Computed values

PBE0@PBE gives a (010)-oriented surface of Zn2SSe [Pmc21] (6.8 Å film) a theoretical smallest direct gap of 3.556 eV.

PBEsol predicts that a (100)-oriented surface of Zn5S4Te [I-4m2] (7.8 Å film) (remark: doubtful: the cells may differ in a second way, such as a distortion that only some of them made, so their differences needn't come from the stated change) has a theoretical band gap of 1.4 eV.

PBE predicts that the (010) surface of Hg2SSe [Cm] (8.5 Å film) (remark: doubtful: it includes the strain energy of another functional's geometry) has a surface energy of 0.2 J/m2.

PBEsol gives Sc2ZrAs2Se2 [Pmmm] a density of states within about 0.4 eV of the Fermi level of 0.365 states/eV per atom.